Simulation summary

Calculations on the reaction BH2* → BH* + H* on Mo(111) with RPBE//rev-vdW-DF2 yield a transition-state energy relative to the adsorbed reactant of 0.47 eV.
With rev-vdW-DF2, we obtain for the reaction Si(CH3)2(OC(CF3)(CHC(CF3)(O)))* → hfac* + Si(CH3)2* on Ru(0001) (hfac: hexafluoroacetylacetonate) (remark: this method missed its lab check) a transition-state energy relative to the adsorbed reactant of 0.43 eV.
Calculations on the reaction CH3CH2CHC* → CH3CHCHC* + H* on Ir(211) with rev-vdW-DF2 (remark: this method missed its lab check) yield a transition-state energy relative to the adsorbed reactant of 0.55 eV.
Calculations on Rh(PF3)4* → Rh(PF3)3* + PF3* on Rh(111) with rev-vdW-DF2 (remark: this method missed its lab check) yield a transition-state energy relative to the adsorbed reactant of 0.10 eV.
With optB88-vdW//rev-vdW-DF2, we obtain for Mo(NH)(OH)* → Mo(H2O)N* on the Mo/N-terminated β-Mo2N(001) surface (remark: the same calculation in rev-vdW-DF2 missed its lab check) a transition-state energy relative to the adsorbed reactant of 2.33 eV.